Relaxed structures from a DFT study of interstitial H near the interface of Al2O3 on Si(001)

They can include metastable forms and reference structures, such as a clean host or a free molecule. Learned potentials proposed many of the starting structures, and made any amorphous part.

A periodic cell (Al54H5O93Si104, charge +1), relaxed in r2SCAN:
256
Lattice="10.8885 0 0 0 10.8885 0 0.0498 0.3116 31.9149" pbc="T T T"
O 4.049 7.106 0.108
Si 0.251 5.309 0.501
Si 6.011 10.427 0.516
Si 8.362 2.58 0.582
Si 5.12 5.941 0.561
Si 7.745 8.768 0.644
Si 10.683 0.421 0.706
Si 2.575 3.22 0.656
Si 3.05 8.262 0.718
Si 1.39 6.966 1.801
Si 6.863 1.336 1.863
Si 1.446 1.566 1.921
Si 9.591 4.169 1.866
Si 6.822 6.984 1.852
Si 9.49 9.69 1.908
Si 4.104 4.351 1.981
Si 4.316 9.683 2.008
Si 2.849 0.175 3.22
Si 5.515 2.848 3.153
Si 8.228 5.595 3.157
Si 0.045 8.313 3.177
Si 0.028 2.859 3.31
Si 2.711 5.666 3.31
Si 8.209 0.139 3.364
Si 5.553 8.276 3.379
Si 6.872 4.223 4.533
Si 1.431 9.685 4.539
Si 4.162 1.546 4.597
Si 1.394 4.251 4.64
Si 9.572 6.959 4.563
Si 9.584 1.507 4.674
Si 4.117 6.963 4.669
Si 6.887 9.646 4.716
Si 5.509 5.567 5.939
Si 0.088 0.132 5.955
Si 5.499 0.168 5.986
Si 2.783 2.884 5.963
Si 8.21 2.898 5.966
Si 0.035 5.617 5.969
Si 2.763 8.349 5.969
Si 8.261 8.287 6.011
Si 1.429 1.505 7.323
Si 6.869 1.528 7.34
Si 4.153 4.233 7.315
Si 9.574 4.249 7.331
Si 6.863 6.925 7.328
Si 1.417 6.974 7.327
Si 4.127 9.691 7.336
Si 9.627 9.673 7.331
Si 2.773 0.148 8.699
Si 8.255 0.152 8.674
Si 0.052 2.869 8.673
Si 5.5 2.889 8.684
Si 2.8 5.602 8.665
Si 8.226 5.592 8.703
Si 0.077 8.331 8.699
Si 5.502 8.313 8.672
Si 4.146 1.514 10.021
Si 1.427 4.238 10.01
Si 9.59 6.983 10.033
Si 6.89 9.672 10.021
Si 9.592 1.51 10.069
Si 6.867 4.232 10.055
Si 4.156 6.949 10.052
Si 1.418 9.68 10.08
Si 5.545 0.178 11.349
Si 2.773 2.856 11.363
Si 8.199 2.86 11.421
Si 0.073 5.62 11.351
Si 5.557 5.619 11.423
Si 2.786 8.301 11.409
Si 8.235 8.321 11.414
Si 0.052 0.145 11.454
Si 4.183 4.187 12.674
Si 9.566 4.295 12.681
Si 4.21 9.689 12.665
Si 1.435 1.524 12.78
Si 6.854 1.485 12.816
Si 1.408 6.939 12.768
Si 6.926 6.971 12.833
Si 9.548 9.677 12.823
Si 10.878 2.947 14.02
Si 2.848 5.527 13.997
Si 2.879 11.001 14.044
Si 5.477 2.874 14.139
Si 10.907 8.285 14.15
Si 5.551 8.415 14.094
Si 8.304 5.579 14.197
Si 8.174 11.021 14.239
Si 1.457 4.203 15.345
Si 4.182 6.961 15.265
Si 1.475 9.672 15.359
Si 4.117 1.5 15.532
Si 9.548 1.63 15.456
Si 6.865 4.202 15.502
Si 9.62 6.949 15.658
Si 6.797 9.68 15.698
Si 0.503 0.607 16.397
Si 2.175 2.308 16.554
Si 5.73 5.895 16.644
Si 2.703 8.132 16.612
Si 0.533 5.819 16.736
Si 8.031 2.712 16.941
Si 5.618 0.452 17.028
Si 8.006 8.095 17.012
O 1.592 7.022 17.162
O 6.878 6.912 17.292
O 7.013 1.392 17.458
H 0.183 0.357 17.837
H 4.961 5.333 17.773
O 3.604 8.713 17.812
O 2.167 2.397 18.224
O 0.432 5.066 18.196
O 8.47 3.352 18.347
O 8.576 8.722 18.388
O 5.212 0.413 18.681
Al 1.012 3.643 19.236
Al 1.62 0.88 19.252
Al 7.052 0.855 19.307
O 1.514 10.056 19.317
Al 3.734 8.243 19.461
O 8.808 0.598 19.571
O 5.432 7.585 19.645
O 0.361 2.056 19.724
O 2.426 4.67 19.676
Al 1.121 6.066 19.744
O 7.911 5.596 19.846
O 5.303 4.713 19.859
Al 8.671 9.621 19.906
Al 7.837 3.765 19.966
O 2.236 7.477 20.018
O 6.677 2.363 20.12
Al 6.229 6.105 20.087
O 10.674 7.239 20.115
O 6.928 10.145 20.217
Al 4.425 0.211 20.334
Al 0.863 8.8 20.369
O 2.91 1.103 20.49
O 0.163 4.71 20.545
Al 9.853 1.549 20.628
Al 3.829 4.458 20.646
Al 9.111 6.632 20.71
O 4.29 9.419 20.674
O 10.17 9.658 20.829
Al 6.038 8.745 20.935
O 9.048 3.068 21.136
O 8.068 8.111 21.101
Al 5.91 2.546 21.723
O 4.159 3.05 21.706
O 5.334 0.781 21.767
O 6.114 6.582 21.834
Al 2.781 1.941 22.049
O 6.903 4.066 22.045
O 10.585 0.941 22.096
O 3.384 5.511 22.08
O 1.372 9.214 22.137
Al 10.482 4.49 22.171
O 9.067 5.678 22.242
O 1.512 3.182 22.37
Al 10.649 10.037 22.545
O 6.204 9.181 22.717
Al 4.655 6.469 22.793
Al 8.329 3.187 22.908
Al 8.164 8.492 22.905
Al 6.621 10.982 22.929
O 7.23 1.797 23.003
Al 2.175 4.667 23.07
O 0.722 5.64 23.092
Al 7.204 5.593 23.106
O 9.957 8.337 23.209
O 2.15 0.956 23.342
O 3.972 7.971 23.275
O 8.309 10.294 23.285
O 10.054 3.218 23.42
Al 2.403 8.749 23.438
Al 0.413 1.873 23.508
H 6.276 2.555 24.011
O 5.465 5.566 24.043
Al 10.86 7.016 23.987
O 7.625 7.176 23.969
O 5.336 2.724 24.311
O 7.919 4.346 24.307
Al 4.938 9.184 24.284
O 10.773 10.795 24.289
O 3.013 4.048 24.473
O 5.641 10.861 24.483
O 1.436 7.839 24.607
O 3.155 9.781 24.717
Al 4.722 4.28 24.873
Al 9.127 10.505 24.876
Al 2 0.424 25.088
Al 4.928 1.301 25.319
O 0.955 2.096 25.295
O 10.201 6.158 25.375
Al 8.828 5.056 25.611
Al 7.365 7.686 25.669
O 5.67 8.306 25.651
O 8.514 9.069 25.719
O 3.3 1.534 25.792
Al 2.234 3.161 25.931
O 8.509 0.649 26.192
Al 1.953 8.426 26.244
O 7.657 6.08 26.447
O 1.807 4.938 26.503
O 1.373 10.198 26.466
O 4.446 4.364 26.615
O 5.77 1.923 26.732
O 9.832 4.215 26.826
O 3.428 7.432 26.802
Al 0.239 5.721 26.939
Al 7.327 1.358 27.249
Al 3.294 5.706 27.166
O 0.763 7.495 27.208
Al 5.143 8.105 27.433
Al 8.19 9.728 27.406
O 7.212 8.263 27.673
O 2.663 2.923 27.833
Al 4.655 2.868 27.818
Al 0.363 10.833 27.792
Al 9.64 2.971 28.018
O 9.893 9.695 27.991
O 7.919 2.667 28.204
Al 7.57 6.565 28.182
O 5.608 6.545 28.298
O 4.655 9.458 28.35
O 7.045 10.863 28.27
O 10.562 1.497 28.361
O 9.407 6.851 28.51
Al 10.606 8.103 28.51
O 0.496 5.195 28.702
O 4.355 1.352 28.877
O 3.26 5.287 28.948
Al 2.626 1.522 29.013
O 5.559 3.785 29.041
O 1.75 10.909 28.957
Al 1.858 4.191 29.106
Al 5.415 10.753 29.161
O 7.925 5.222 29.316
Al 4.97 5.42 29.479
Al 7.25 3.641 29.583
Al 9.775 5.395 29.634
O 9.871 3.503 29.704
O 0.547 8.541 29.902
O 1.574 2.632 29.992
Al 10.767 2.032 30.225
Al 1.366 9.908 30.407
O 5.703 10.904 30.863
O 0.331 0.374 31.046
O 5.559 5.574 31.067
O 7.524 3.156 31.191
O 10.28 6.027 31.16
H 8.214 8.71 31.17
H 3.465 2.94 31.488
O 2.625 9.614 31.493
O 9.766 1.967 31.899
O 1.534 4.599 31.857

A periodic cell (Al54H5O93Si104, charge +1), relaxed in r2SCAN:
256
Lattice="10.8885 0 0 0 10.8885 0 0.0498 0.3116 31.9149" pbc="T T T"
O 4.059 7.11 0.098
Si 0.253 5.308 0.5
Si 5.126 5.939 0.544
Si 6.01 10.423 0.521
Si 8.362 2.579 0.583
Si 2.58 3.222 0.642
Si 7.753 8.77 0.635
Si 10.687 0.419 0.704
Si 3.052 8.265 0.694
Si 1.4 6.966 1.79
Si 6.833 6.98 1.837
Si 6.869 1.333 1.862
Si 1.455 1.567 1.911
Si 9.602 4.162 1.865
Si 9.499 9.685 1.902
Si 4.114 4.35 1.968
Si 4.316 9.676 2.003
Si 5.526 2.849 3.145
Si 8.241 5.594 3.146
Si 2.859 0.177 3.212
Si 0.059 8.312 3.168
Si 0.043 2.855 3.305
Si 2.725 5.666 3.298
Si 8.222 0.136 3.357
Si 5.562 8.268 3.366
Si 6.888 4.221 4.524
Si 1.447 9.683 4.53
Si 4.178 1.544 4.587
Si 1.412 4.249 4.63
Si 9.589 6.956 4.552
Si 9.602 1.5 4.666
Si 4.134 6.955 4.662
Si 6.901 9.639 4.704
Si 0.107 0.129 5.949
Si 5.53 5.562 5.933
Si 5.518 0.166 5.973
Si 2.803 2.883 5.954
Si 8.232 2.894 5.955
Si 0.055 5.615 5.957
Si 2.784 8.347 5.958
Si 8.28 8.284 5.999
Si 1.453 1.501 7.314
Si 6.893 1.522 7.327
Si 4.176 4.226 7.308
Si 9.6 4.244 7.317
Si 6.888 6.922 7.319
Si 1.44 6.969 7.315
Si 4.151 9.687 7.324
Si 9.648 9.667 7.321
Si 2.801 0.145 8.688
Si 8.281 0.148 8.662
Si 0.082 2.868 8.661
Si 5.528 2.881 8.675
Si 2.827 5.601 8.654
Si 8.255 5.587 8.689
Si 0.103 8.326 8.687
Si 5.531 8.313 8.66
Si 4.181 1.501 10.013
Si 1.464 4.231 10.002
Si 6.896 4.229 10.04
Si 4.187 6.948 10.038
Si 9.624 6.971 10.02
Si 6.919 9.668 10.012
Si 9.622 1.508 10.052
Si 1.449 9.673 10.066
Si 0.115 5.618 11.342
Si 0.088 0.145 11.431
Si 5.575 0.166 11.352
Si 2.82 2.854 11.352
Si 8.229 2.856 11.402
Si 5.588 5.62 11.408
Si 2.824 8.3 11.398
Si 8.266 8.307 11.396
Si 4.229 4.188 12.67
Si 9.601 4.288 12.657
Si 4.246 9.672 12.677
Si 1.484 1.514 12.756
Si 6.885 1.489 12.803
Si 1.461 6.932 12.759
Si 6.954 6.967 12.823
Si 9.587 9.666 12.785
Si 0.041 2.94 13.977
Si 2.898 5.52 14.005
Si 2.925 11.006 14.046
Si 5.529 2.891 14.146
Si 0.073 8.296 14.114
Si 5.58 8.389 14.118
Si 8.341 5.575 14.169
Si 8.203 10.996 14.191
Si 1.486 4.194 15.325
Si 4.239 6.914 15.323
Si 9.617 1.575 15.365
Si 1.53 9.658 15.353
Si 4.154 1.526 15.534
Si 6.946 4.195 15.522
Si 9.659 6.965 15.592
Si 6.831 9.694 15.686
Si 0.548 0.589 16.385
Si 2.195 2.311 16.562
Si 2.738 8.114 16.623
Si 0.544 5.829 16.679
Si 5.838 5.888 16.709
Si 8.172 2.656 16.869
Si 5.68 0.506 17.017
Si 8.085 8.126 16.963
O 1.605 7.014 17.156
O 6.956 6.959 17.298
O 7.113 1.39 17.432
H 0.173 0.376 17.818
O 3.61 8.699 17.843
H 5.171 5.316 17.91
O 0.38 5.084 18.132
O 2.141 2.419 18.236
O 8.818 3.289 18.211
O 8.718 8.749 18.305
O 5.227 0.547 18.666
Al 0.912 3.664 19.201
Al 1.626 0.886 19.268
Al 7.054 0.886 19.327
O 1.466 10.069 19.324
Al 3.687 8.243 19.498
O 8.79 0.601 19.633
O 2.303 4.741 19.662
Al 1.023 6.108 19.682
O 5.322 7.436 19.749
O 0.367 2.051 19.767
Al 8.175 3.712 19.789
O 7.866 5.49 19.825
Al 8.675 9.588 19.846
O 6.806 2.56 19.873
O 2.172 7.5 20.03
O 6.92 10.048 20.006
O 10.608 7.266 20.1
O 5.191 4.54 20.166
Al 6.177 5.959 20.186
Al 4.467 0.288 20.324
O 10.843 4.751 20.44
Al 0.816 8.819 20.388
O 2.894 1.071 20.542
O 4.329 9.482 20.605
Al 9.887 1.473 20.684
Al 9.102 6.529 20.721
Al 3.579 4.5 20.764
Al 6.043 8.737 20.847
O 10.124 9.656 20.838
O 8.028 8.035 21.047
O 9.082 2.996 21.184
Al 5.739 2.963 21.263
O 5.639 0.994 21.529
O 3.988 3.038 21.705
O 6.13 6.459 21.9
Al 2.571 2.009 22.041
O 10.6 0.893 22.142
O 1.458 3.404 22.163
O 6.877 3.935 22.196
Al 10.55 4.385 22.155
O 3.324 5.581 22.162
O 9.04 5.577 22.244
O 1.319 9.228 22.163
O 6.175 9.219 22.611
Al 10.549 9.994 22.575
Al 4.664 6.466 22.859
Al 8.12 8.436 22.85
Al 6.645 11.042 22.868
Al 8.349 3.181 22.984
Al 2.121 4.721 23.141
O 0.664 5.664 23.092
Al 7.181 5.528 23.172
O 9.918 8.295 23.196
O 8.303 10.236 23.17
O 3.969 7.99 23.252
O 2.012 1.092 23.412
Al 2.388 8.751 23.431
O 7.482 1.692 23.464
O 10.097 3.154 23.477
Al 0.225 1.67 23.741
H 6.65 2.217 23.851
Al 10.835 7.018 24.011
O 7.576 7.167 23.96
O 5.423 5.55 24.119
Al 4.93 9.221 24.233
O 5.383 2.699 24.251
O 10.596 10.827 24.331
O 7.972 4.363 24.355
O 5.635 10.878 24.392
O 2.948 3.987 24.473
O 1.429 7.851 24.618
O 3.171 9.863 24.601
Al 4.711 4.162 24.827
Al 8.943 10.541 24.842
Al 2.117 0.439 25.143
Al 4.991 1.365 25.254
O 10.203 6.179 25.416
O 0.93 1.998 25.475
O 5.628 8.339 25.628
Al 8.831 5.082 25.658
Al 7.312 7.689 25.656
O 8.431 9.081 25.678
O 3.358 1.545 25.815
Al 2.228 3.139 25.974
O 8.446 0.605 26.256
Al 1.916 8.383 26.28
O 1.409 10.169 26.438
O 1.792 4.932 26.51
O 7.642 6.103 26.456
O 4.404 4.31 26.589
O 5.764 1.9 26.749
O 3.408 7.417 26.79
O 9.827 4.228 26.861
Al 0.238 5.714 26.971
Al 3.304 5.679 27.144
O 0.741 7.485 27.247
Al 7.294 1.356 27.31
Al 5.118 8.114 27.422
Al 8.165 9.752 27.383
O 7.18 8.279 27.662
Al 0.35 10.853 27.73
Al 4.634 2.843 27.804
O 2.637 2.913 27.853
O 9.887 9.696 27.942
Al 9.625 2.975 28.04
O 7.907 2.672 28.233
Al 7.548 6.583 28.188
O 5.584 6.544 28.279
O 7.024 10.854 28.323
O 10.534 1.492 28.371
O 4.622 9.447 28.361
O 9.377 6.866 28.535
Al 10.57 8.12 28.525
O 0.486 5.202 28.73
O 4.332 1.341 28.892
O 3.248 5.283 28.937
O 1.719 10.905 28.93
Al 2.605 1.514 29.024
O 5.537 3.776 29.031
Al 1.848 4.19 29.122
Al 5.387 10.74 29.174
O 7.903 5.227 29.318
Al 4.953 5.415 29.462
Al 7.221 3.651 29.594
Al 9.755 5.401 29.646
O 9.864 3.507 29.722
O 0.495 8.548 29.928
O 1.56 2.626 30.009
Al 10.754 2.026 30.224
Al 1.348 9.908 30.389
O 5.674 10.897 30.878
O 0.333 0.376 31.047
O 5.553 5.572 31.049
O 7.514 3.17 31.202
O 10.263 6.027 31.175
H 8.22 8.717 31.16
H 3.472 2.946 31.475
O 2.622 9.607 31.463
O 1.542 4.607 31.847
O 9.758 1.958 31.901

A periodic cell (Al54H5O93Si104, net moment 1 μB), relaxed in r2SCAN:
256
Lattice="10.8885 0 0 0 10.8885 0 0.0498 0.3116 31.9149" pbc="T T T"
O 9.707 1.676 0.01
O 1.4 4.213 0.086
O 4.005 7.105 0.132
Si 0.196 5.274 0.539
Si 5.08 5.925 0.511
Si 6.004 10.4 0.492
Si 8.354 2.58 0.568
Si 7.738 8.741 0.646
Si 10.68 0.454 0.667
Si 2.534 3.167 0.688
Si 3.01 8.26 0.734
Si 6.849 1.323 1.84
Si 1.357 6.947 1.806
Si 6.786 6.96 1.836
Si 9.541 4.154 1.905
Si 9.493 9.692 1.873
Si 1.415 1.539 1.966
Si 4.09 4.328 1.958
Si 4.303 9.672 2.008
Si 5.498 2.831 3.14
Si 2.83 0.148 3.235
Si 8.183 5.585 3.171
Si 0.021 8.308 3.172
Si 8.197 0.126 3.339
Si 10.886 2.847 3.333
Si 2.695 5.646 3.297
Si 5.533 8.257 3.373
Si 6.836 4.206 4.539
Si 1.407 9.664 4.546
Si 4.143 1.536 4.593
Si 1.374 4.242 4.64
Si 9.543 6.955 4.558
Si 9.552 1.488 4.679
Si 4.092 6.946 4.663
Si 6.874 9.634 4.7
Si 5.478 5.552 5.947
Si 0.061 0.116 5.962
Si 5.48 0.154 5.981
Si 2.761 2.872 5.967
Si 8.181 2.883 5.974
Si 0.01 5.61 5.968
Si 2.739 8.329 5.976
Si 8.236 8.279 6.016
Si 1.403 1.493 7.323
Si 6.84 1.513 7.344
Si 4.122 4.222 7.322
Si 9.549 4.239 7.329
Si 6.836 6.915 7.327
Si 1.388 6.961 7.332
Si 4.106 9.678 7.333
Si 9.6 9.662 7.338
Si 2.748 0.137 8.705
Si 8.227 0.142 8.687
Si 0.025 2.857 8.681
Si 5.472 2.877 8.696
Si 2.769 5.589 8.679
Si 8.199 5.584 8.71
Si 0.051 8.319 8.711
Si 5.478 8.301 8.683
Si 4.115 1.505 10.027
Si 1.395 4.226 10.02
Si 9.56 6.975 10.042
Si 6.862 9.663 10.03
Si 9.564 1.501 10.078
Si 6.842 4.221 10.059
Si 4.129 6.937 10.059
Si 1.392 9.67 10.085
Si 5.515 0.172 11.365
Si 2.739 2.846 11.383
Si 8.171 2.853 11.441
Si 0.038 5.607 11.369
Si 5.528 5.605 11.441
Si 2.76 8.291 11.424
Si 8.209 8.318 11.438
Si 0.023 0.133 11.471
Si 4.156 4.17 12.687
Si 9.534 4.287 12.702
Si 4.179 9.684 12.674
Si 1.399 1.512 12.796
Si 6.821 1.481 12.829
Si 1.375 6.93 12.774
Si 6.9 6.96 12.843
Si 9.518 9.68 12.848
Si 2.816 5.517 14.013
Si 10.837 2.932 14.055
Si 5.53 8.42 14.111
Si 2.85 10.991 14.068
Si 5.437 2.859 14.175
Si 8.268 5.568 14.231
Si 10.878 8.271 14.175
Si 8.143 0.144 14.275
Si 4.155 6.962 15.254
Si 1.442 4.174 15.35
Si 1.434 9.675 15.372
Si 9.492 1.651 15.51
Si 6.82 4.196 15.527
Si 4.092 1.469 15.565
Si 9.597 6.934 15.679
Si 6.765 9.688 15.715
Si 0.437 0.59 16.435
Si 2.142 2.273 16.589
Si 2.686 8.14 16.629
Si 5.683 5.902 16.663
Si 0.529 5.793 16.757
Si 7.945 2.726 17.039
Si 7.98 8.105 17.037
Si 5.587 0.434 17.116
O 1.576 7.016 17.118
O 6.845 6.923 17.252
O 6.965 1.381 17.492
H 4.901 5.354 17.786
O 3.623 8.7 17.797
H 0.101 0.293 17.851
O 2.189 2.359 18.237
O 0.472 5.013 18.178
O 8.287 3.376 18.441
O 8.544 8.758 18.386
O 5.18 0.376 18.726
Al 1.655 0.854 19.326
Al 1.055 3.623 19.293
O 1.529 10.035 19.259
Al 7.042 0.889 19.427
Al 3.767 8.268 19.476
O 8.802 0.609 19.587
O 5.465 7.625 19.612
O 0.369 2.027 19.721
O 2.49 4.662 19.653
O 5.378 4.728 19.809
O 7.907 5.636 19.827
Al 1.18 6.052 19.771
Al 8.666 9.642 19.943
O 10.707 7.232 20.032
O 2.271 7.473 19.976
Al 7.633 3.78 20.139
Al 6.245 6.152 20.094
O 6.569 2.305 20.286
Al 0.883 8.789 20.348
O 6.911 10.163 20.277
Al 4.48 0.224 20.459
O 2.943 1.079 20.509
O 0.214 4.704 20.521
Al 3.908 4.449 20.641
Al 9.134 6.654 20.646
Al 9.842 1.573 20.658
O 4.302 9.413 20.712
O 10.208 9.659 20.805
Al 6.041 8.719 20.995
O 9.069 3.112 21.101
O 8.103 8.134 21.068
O 4.188 3.045 21.663
O 6.119 6.615 21.83
O 5.267 0.751 21.957
O 6.959 4.081 21.991
O 10.578 0.93 22.116
Al 2.852 1.953 22.06
Al 5.883 2.53 22.12
Al 10.491 4.525 22.14
O 3.457 5.499 22.063
O 1.426 9.167 22.093
O 9.107 5.734 22.17
O 1.564 3.181 22.308
Al 10.709 10.011 22.55
O 6.258 9.169 22.734
O 7.43 1.684 22.863
Al 8.387 3.137 22.883
Al 4.723 6.356 22.913
Al 8.249 8.485 22.883
Al 7.313 5.638 23.035
O 0.757 5.67 22.987
Al 6.707 10.957 22.97
Al 2.216 4.673 23.065
O 10.03 8.288 23.147
O 2.13 0.927 23.255
O 4.039 7.893 23.306
O 8.399 10.239 23.303
Al 0.501 1.934 23.437
O 10.122 3.239 23.369
Al 2.455 8.662 23.401
O 7.709 7.2 23.942
Al 10.888 6.967 23.968
O 5.441 2.766 24.066
O 5.68 5.531 24.09
O 8.042 4.402 24.168
Al 4.972 9.188 24.277
O 10.877 10.652 24.298
O 2.874 4.162 24.523
O 5.731 10.834 24.507
O 1.469 7.785 24.589
O 3.179 9.755 24.622
Al 9.217 10.483 24.882
Al 2.011 0.355 24.995
Al 4.995 1.413 25.075
O 0.969 2.022 25.247
Al 5.807 4.144 25.152
O 10.237 6.062 25.339
O 3.35 1.468 25.577
Al 8.782 4.981 25.643
Al 7.423 7.723 25.628
O 5.722 8.309 25.644
O 8.592 9.066 25.742
Al 2.351 3.054 25.761
O 8.582 0.653 26.176
H 7.08 3.861 26.168
Al 1.973 8.379 26.224
O 7.765 6.184 26.441
O 4.599 4.323 26.528
O 1.454 10.157 26.464
O 5.744 1.866 26.627
O 1.819 4.822 26.722
O 3.467 7.394 26.724
O 9.834 4.191 26.846
Al 0.238 5.704 26.914
Al 3.436 5.634 26.955
Al 7.319 1.363 27.148
O 0.745 7.485 27.184
Al 5.194 8.106 27.416
Al 8.234 9.747 27.406
O 2.804 2.809 27.655
Al 4.725 2.857 27.731
O 7.227 8.313 27.704
Al 0.427 10.845 27.743
Al 9.619 2.935 28.008
O 9.946 9.726 27.999
Al 7.602 6.61 28.183
O 7.049 10.877 28.21
O 10.629 1.512 28.32
O 7.929 2.56 28.251
O 5.676 6.544 28.267
O 4.658 9.41 28.384
Al 10.637 8.12 28.515
Al 1.886 4.226 28.642
O 9.38 6.94 28.632
O 0.451 5.252 28.708
O 3.33 5.263 28.782
O 4.436 1.346 28.875
Al 2.712 1.549 28.936
O 1.801 10.948 28.947
O 5.594 3.753 29.017
Al 5.45 10.738 29.109
O 7.95 5.194 29.264
Al 4.986 5.39 29.385
Al 7.276 3.614 29.55
Al 9.778 5.403 29.627
O 9.871 3.486 29.699
O 1.651 2.753 29.798
O 0.594 8.574 29.906
Al 10.895 2.096 30.122
Al 1.407 9.955 30.376
O 5.728 10.851 30.843
O 0.399 0.467 31.028
O 5.497 5.585 31.015
O 7.508 3.208 31.205
O 10.228 5.986 31.207
H 8.206 8.671 31.18
H 3.374 2.836 31.521
O 2.585 9.653 31.559
